Computed values

compound & symmetry & case & functional & remark & result \\
\hline
MoCrSm$_{2}$O$_{8}$ & I-4m2, #119 & - & DFT (PBEsol) & - & mean atomic volume 15 Å3/atom \\
BaSrCu2Se2F2 & P4mm & - & hybrid DFT (HSE06) & doubtful: it includes the strain energy of another functional's geometry & enthalpy of formation -2.2 eV atom⁻¹ \\
FePdSb & P4/nmm & spins up-up-down-down & DFT (r2SCAN) & - & net spin moment 0.0 μB/atom \\
Ni$_{2}$CoFe & I4/mmm, #139 & +2.4% (001) biaxial strain & optPBE-vdW & - & density of electronic states g(E) within roughly 0.2 eV on either side of the Fermi level 0.761 states/eV per atom; average electron speed at the Fermi level 3.049 10⁵ m/s; electron spin polarization in an energy window around E$_{F}$ -59.71 %; highest spin moment of any atom 2.758 μ_B; strain energy 10.89 meV per atom; avg. in-plane stress (+ = tension) 6.119 GPa \\
In5Ga3As8 & C2/m & - & MACE-MPA-0 (machine-learned potential) & - & K$_{0}$ 67 GPa \\
Ti$_{3}$Ta$_{4}$ & P6/mmm, #191 & - & hybrid DFT (HSE06) & without LO-TO splitting & highest-frequency Γ mode without LO–TO splitting 384 cm^-1 \\
AlCu$_{2}$Eu & R-3m, #166 & - & hybrid DFT (HSE06) & - & K$_{0}$ 51 GPa \\
MnCsSb & P4/nmm, #129 & lattice fixed to that of RbMnSb & evGW@r²SCAN & - & theoretical direct band gap 0.900 eV \\
Ti3PtS8 & R-3m & +4.5% biaxial strain in the (0001) plane & r²SCAN+D3(BJ) & - & strain energy 34.12 meV per atom; avg. in-plane stress (+ = tension) 6.028 GPa \\
samarium disulfide & P4/nmm, #129 & - & PET-OMat-S (machine-learned potential) & doubtful: it includes the strain energy of another functional's geometry & energy relative to the P21/c phase 67.66 meV per atom \\
PSeF$_{3}$ & Pmn2$_{1}$, #31 & P = 8 GPa & HSE06+D3 & - & theoretical direct band gap 4.927 eV; m$_{h}$* (harmonic average over directions) 0.994 m_e \\
molybdenum hexafluoride & P-31m, #162 & P = 0.5 GPa & HSE06+D3 & - & volume change -5.216 % \\
Y2Si2O7 & Fd-3m & +1% uniaxial strain along [110] & DFT (PBEsol) & doubtful & electron band mass 1.26 m_e \\
HgMgSe$_{2}$ & I-42d, #122 & - & TM & - & theoretical direct band gap 1.038 eV \\
C12H10I2CdN2O4 & P-1 & - & rVV10 & - & K$_{0}$ 13 GPa \\
TiCa$_{3}$N$_{3}$ & Cmcm, #63 & - & DFT (PBEsol) & - & density of electronic states g(E) within roughly 0.4 eV on either side of the Fermi level 0.219 states/eV per atom \\
KU2Se6 & Immm & - & hybrid DFT (HSE06) & doubtful: the k-mesh, or the interpolation on it, may be too coarse & net spin moment 0.4 μB/atom \\
AlAgGeS$_{4}$ & I-4, #82 & uniaxial [001] strain of -1% & DFT (PBEsol) & - & theoretical direct band gap 2.229 eV \\
ScSb$_{3}$Se$_{4}$Te$_{2}$ & - & 2D form, ε$_{yy}$ = +3%, other strain components zero, y in-plane and ⊥ shortest lattice vector & LAK & - & electron band mass 0.22 m_e \\
NbCu$_{3}$Se$_{3}$Te & R3m, #160 & - & SCAN & doubtful: it includes the strain energy of another functional's geometry & enthalpy of formation -0.5 eV atom⁻¹ \\
CrPd3 & I4/mmm & at 10 GPa & DFT (PBEsol) & - & mean atomic volume 13 Å3/atom \\
Co$_{4}$Rh & I4/m, #87 & - & rVV10+SOC & - & density of electronic states g(E) within roughly 0.2 eV on either side of the Fermi level 1.349 states/eV per atom; highest spin moment of any atom 1.686 μ_B; largest single-atom μ$_{orb}$ (magnitude) 0.074 μ_B \\
CdSb$_{4}$Te$_{7}$ & P-3m1, #164 & - & PET-OMat-S (machine-learned potential) & doubtful: it includes the strain energy of another functional's geometry & enthalpy of formation -0.2 eV atom⁻¹ \\
Ba3MgTa2O9 & P-3m1 & - & HLE17 & doubtful & m$_{h}$* (harmonic average over directions) 1.554 m_e \\
CoAg2Cu3Sn6 & P3m1 & - & hybrid DFT (HSE06) & - & theoretical VBM–CBM gap 0.0 eV \\
Zn$_{5}$SeTe$_{4}$ & I-4, #82 & lattice fixed to that of Zn$_{5}$STe$_{4}$ & hybrid DFT (HSE06) & - & theoretical direct band gap 2.287 eV; median of the optical transition energies 5.634 eV \\
ZnAuPt$_{2}$Ba$_{4}$ & P-6m2, #187 & - & DFT (PBEsol) & - & mean atomic volume 37 Å3/atom \\
Sn$_{3}$STe$_{2}$ & Cm, #8 & - & DFT (PBEsol) & - & K$_{0}$ 43 GPa \\
Sn$_{2}$ZrHfS$_{8}$ & C2/m, #12 & -2.4% (001) biaxial strain & DFT (r2SCAN) & - & lattice parameter a 12.50 Å; lattice constant b 7.167 Å; length of lattice vector c 7.332 Å; D$_{calc}$ 4.633 g/cm^3; mean nearest-neighbour distance 2.536 Å; minimum first-shell distance around Sn 2.532 Å \\
Co$_{2}$FeTi$_{2}$ & Immm, #71 & - & EAM (force field) & - & mean atomic volume 14 Å3/atom \\
GaZn$_{2}$AgO$_{4}$ & Fmm2, #42 & - & MVS & - & optical absorption threshold at 10 per micron 3.169 eV; 589 nm reflectivity 12.23 %; n at 589 nm 2.038; extinction coefficient κ (λ = 589 nm) 0.241; n at 193 nm 2.014; extinction coefficient κ (λ = 193 nm) 0.546 \\
Ni$_{2}$Pd$_{2}$Co$_{3}$Mn & P-4m2, #115 & - & vdW-DF-cx & - & net spin moment 1.3 μB/atom \\